DFT results

NbNi4 (I4/m) / DFT-r2SCAN / incompressibility: 226 GPa
Ta5Zr2 (I4/mmm) / PET-OMAD-S (machine-learned potential) / incompressibility: 127 GPa
InHBr2 (I4/mcm, no. 140) / DFT-r2SCAN / incompressibility: 16 GPa
CaAuBi (P4/nmm) / PET-OMat-S (machine-learned potential) / incompressibility: 39 GPa
Ni4SnSb (P4mm, no. 99) / SevenNet-l3i5 (machine-learned potential) / incompressibility: 129 GPa
CdCr2GeO6 (R3, no. 146) / DFT-PBEsol / incompressibility: 204 GPa
Sr4Ru2CoNiSi4 (P1) / MACE-MPA-0 (machine-learned potential) / incompressibility: 36 GPa
Cd3Be5S4Se4 (P3m1, no. 156) / MACE-MPA-0 (machine-learned potential) / incompressibility: 65 GPa
LuNiSi (I4_1md, no. 109), with the lattice vectors of CeNiSi / MACE-MPA-0 (machine-learned potential) / incompressibility: 70 GPa
Sc4CoCu3 (P4/mmm, no. 123) / DFT-PBEsol / incompressibility: 104 GPa
NbRu4Al3 (P4/mmm, no. 123) / DFT-HSE06 / incompressibility: 241 GPa
TiTa3Co8 (P3m1, no. 156) / PET-OMat-S (machine-learned potential) / incompressibility: 203 GPa